First-principles data

Q: What does r2SCAN give for rhombohedral NaRuO3 (space group R-3m, #166)?
A: The ΔHf is -1.29 eV atom⁻¹.